DFT results

Formula	Case	Method	Remark	Mean initial-state O 1s binding-energy shift (relative to the same atoms without the defect) [eV]
low-density amorphous InGaZnO4 (5.24 g/cm³)	10 O atoms (those within 4 Å of the defect) at an O vacancy holding one H (charge +1; as H on metal; the missing O was bonded to 2 In and 2 Zn; nearest metals Zn at 1.7 Å, In at 2.3 Å, Zn at 2.4 Å, In at 2.8 Å and Zn at 4.3 Å)	r2SCAN meta-GGA	not checked against measurements; a learned potential made the glass; includes a lasting rearrangement of the glass; without the cell's charged background, about 0.2 eV higher per unit of positive charge	-0.38